Formula; Symmetry; Functional; Bulk modulus B0 [GPa]
Sn2GeSiO8; I-4; SevenNet-l3i5+D3(BJ) (machine-learned potential); 179
In₂Ga₃N₂As₃; Imm2; PET-OMAD-S (machine-learned potential); 86
ScCu₂AlO₄; P2/m; MACE-MPA-0 (machine-learned potential); 148
SiGe; P6₃/mmc; PBE; 74
HgMoNSb; P3m1; MACE-MPA-0 (machine-learned potential); 40
SiSn; P-6m2; r²SCAN; 63
LiFeSnO4; I-4m2; SevenNet-0 (machine-learned potential); 110
ScInO₃; R3c; MACE-MPA-0 (machine-learned potential); 162